Calculated properties

We ran DD-PBE0 on HSE06 geometries on an iron-on-silicon substitution in α-quartz SiO₂ (charge 0, spin 2, about C2 symmetry, nucleus: Si with 4 O at 1.61 to 1.62 Å, 3.13 Å from the atom with the most spin, mean of 2 alike) and found that its net spin within the atom's Voronoi cell is 0.010 electrons.
When an O atom (of a hydroxyl; neighbours Ga at 2.00 Å (which has 4 O), Zn at 2.04 Å (4 O), Zn at 2.10 Å (4 O); H at 0.983 Å; 0.98 Å from the defect) at interstitial H (charge +1; as a hydroxyl; nearest metals Ga at 2.4 Å, Zn at 2.4 Å, Zn at 2.6 Å, Zn at 2.9 Å and Zn at 3.2 Å) in amorphous InGaZnO4 (cooled at 270 K/ps) is calculated with LAK on r2SCAN geometries (remark: such values missed their lab check; a learned potential made the glass; the sign means little, as η is near 1), the ¹⁷O quadrupole coupling C_Q (eQV_zz/h) is -5.81 MHz and the asymmetry parameter of the nuclear quadrupole interaction is 0.80.